DFT results

Calculations on t-phase (P42/nmc) ZrO2 with Al and Y dopants on 3.12% and 3.12% of the cation sites and compensating vacancies on 1.56% of the O sublattice (zero stress, one Zr30AlYO63 special quasirandom structure (SQS)) with r²SCAN+rVV10 yield an effective number of nearest neighbors of O of 3.3 and a mean bond distance of O to its bonded neighbours of 2.139 Å.

Calculations on substitutional P on the Al sublattice at the (211) twin boundary in θ-CuAl2 (one solute per 0.74 nm² of boundary area) with RPBE (remark: not checked against measurements; the solute relaxes over 1 Å off that site) yield a lowest segregation energy, referenced to a substitutional site in bulk CuAl2 (negative values favour segregation) of -0.29 eV.

With B2GP-PLYP-D3(BJ)//ωB97X-D3(BJ), we obtain for gaseous MnMe (name: methylmanganese) (remark: a ground state's spin is unsure) a vertical IE of 6.67 eV.

Calculations on gaseous ZnMe(OMe) with PBE0-D3(BJ) yield a r(Zn-C) between the central atom and the ligand of 1.904 Å, a r(Zn-O) between the central atom and the ligand of 1.765 Å, an intrinsic atomic orbital (IAO) charge of the central Zn atom of 1.28 e and a Bader charge of the central Zn atom of 0.99 e.

Calculations on vacancy-mediated Pd diffusion on the Ag sublattice in elemental silver (path: the lowest for long-range travel) with RPBE (remark: a rival form or path lies close; the same calculation in PBEsol missed its lab check) yield a ΔP_min, lowest principal value of the transition-state elastic dipole tensor less the orientational average of the ground-state one (P > 0 for expansion) of 0.2 eV, a second-largest eigenvalue of the migration dipole tensor P_sad − ⟨Pgs⟩, ground state averaged over its orientations, positive sign for dilation of 0.2 eV and a max. principal value of the migration dipole tensor, transition state minus orientational average of the ground state (> 0 for expansion) of 5.2 eV.

Calculations on the gas-phase reaction ZrCp2(OH)2 → ZrCp2(OH) + OH with ωB97M(2)//PBE0-D3(BJ) (remark: not checked against measurements) yield a BDE_298 of 444.7 kJ/mol.

With transition-state theory on HSE06-D3(BJ)//r²SCAN+rVV10 with a ωB97M-V cluster correction, we obtain for the reaction SiCl4(g) → SiCl3* + Cl* (dissociative adsorption) at the two atoms of one dimer (bare Si and bare Si) on otherwise Cl-covered Si(001)-2×1 (2.36 nm² cell) (remark: r2SCAN+rVV10 missed its lab check on barriers) a log10 of the first-order rate constant in s⁻¹ for barrier crossing from the adsorbed state at 800 °C of 8.7 and a log10 of the first-order rate constant in s⁻¹ for barrier crossing from the adsorbed state at 1000 °C of 9.2.

With r2SCAN, we obtain for an O atom (of a hydroxyl; neighbours In at 2.12 Å (which has 6 O), In at 2.14 Å (6 O); H at 0.980 Å; 0.98 Å from the defect) at interstitial H (charge +1; as a hydroxyl; nearest metals Ga at 2.5 Å, Ga at 2.5 Å, In at 2.7 Å, In at 2.7 Å and In at 3.0 Å) in a-InGaZnO4 obtained at a quenching rate of 3 K ps⁻¹ (remark: such values missed their lab check; a learned potential made the glass) a C_Q(¹⁷O) of -5.93 MHz and an EFG asymmetry parameter η of 0.83.

With ωB97M-V/SMD//B3LYP-D4 with no outer waters, we obtain for aqueous [Hf(OH)6]²⁻ (octahedral, singlet) an energy of the highest occupied molecular orbital of -9.742 eV, a lowest unoccupied molecular orbital (LUMO) energy (state may be diffuse) of 0.902 eV, an implicit solvation energy of -929.7 kJ/mol and a magnitude of the dipole moment with the center of mass as origin of 4.45 D.

With RPBE on rescaled r²SCAN geometries, we obtain for H at a vacancy trap on the Rh sublattice of cubic rhodium aluminide (space group Pm-3m, cubic) (H with 1 Rh and 4 Al neighbors, including Rh vacancy formation, chemical potentials from gaseous H2 for H and the pure element for Rh) (remark: not checked against measurements) a solution energy E_sol excluding zero-point energy of 2.42 eV and a solution energy including r2SCAN zero-point energy of 2.49 eV.

Calculations on the gas-phase dissociative ionization e⁻ + GaMe2(NCO) → GaMe(NCO)⁺ + CH3 + 2 e⁻ with ωB97M-V//ωB97X-D3(BJ) (remark: not checked against measurements) yield an Eth (thermochemical, 0 K) of 10.12 eV.

With scalar-relativistic r²SCAN, we obtain for an isolated system of one neutral neon atom and one neutral niobium atom (lowest of the calculated electronic states) a HOMO level at 0.5 Å separation of -2.75 eV, a HOMO level at 0.6 Å separation of -3.24 eV, a HOMO level at 0.7 Å separation of -3.51 eV, a HOMO level at 0.8 Å separation of -3.27 eV, a HOMO level at 0.9 Å separation of -3.99 eV and a HOMO level at 1 Å separation of -3.97 eV.

With rev-vdW-DF2, we obtain for the CH3OH* fragmentation step giving CH3* + OH* on an Ir(111) slab (remark: this method missed its lab check) a transition-state energy relative to the adsorbed reactant of 2.15 eV and a TS energy vs. gas-phase reactant of 1.44 eV.

With optB88-vdW//rev-vdW-DF2, we obtain for the reaction N2* → 2 N* on Si-terminated tetragonal MoSi2(112) precovered with 16.9 Si per nm² (1.24 nm² cell) (remark: not checked against measurements; the surface itself rearranges; the layer rearranges into a lower form than its reference; the layer has a lower arrangement that the search missed) a ΔE_rxn (species adsorbed separately) of -1.46 eV.

With r²SCAN+rVV10, we obtain for a T-phase (P42/nmc) Hf0.5Zr0.5O2 (100) film with 8 layers of metal ions and vacuum on both sides (hkl for a 3.6 × 3.6 × 5.2 Å cell, Hf/Zr planes alternating, 3 × (O → 2 F) per face per 37 Å²) (remark: not checked against measurements; it may have no barrier to the lower form; only metastable) a CN_eff (cation layer 7 from the higher-E_vac side) of 7.2 and a CN_eff (cation layer 8 from the higher-E_vac side) of 5.8.

With r²SCAN+rVV10//rev-vdW-DF2, we obtain for CCHCHCCHC(C)O/Rh(211) (remark: the same calculation in rev-vdW-DF2 missed its lab check; the slab's lower magnetic state isn't used) a formation energy E_f with respect to gaseous CH4, H2O and H2 of 8.07 eV.